DFT results

Calculations on MoSSe monolayer (S side down) supported on Fe (110) with r2SCAN+rVV10 yield a unrelaxed work of separation of 1.66 J/m², a spacing of 2.10 Å, a work function of the contact of 5.06 eV and a change of vacuum level on adding the sheet of -0.784 eV.
With r²SCAN, we obtain for HgCd2 [I4/mmm] an energy of formation of 0.00 eV per atom.
With r²SCAN, we obtain for Ni4La3P4 [Immm, No. 71] an energy of formation of -1.17 eV per atom.
With r2SCAN+rVV10 with HSE06 band edges, we obtain for P63/mmc Cr2AlC(10-10) on P63/mmc LaSeF(10-10), fit 2 (remark: this method failed a lab check: a barrier's change between two metals on one substrate) an electron barrier of 0.697 eV and a hole barrier of 1.75 eV.